crystal, system, functional, DOS near EF (about ±0.4 eV) [states/eV per atom]
Cu, "substitutional Sn impurity, 1 in 27", r2SCAN+SOC, 0.303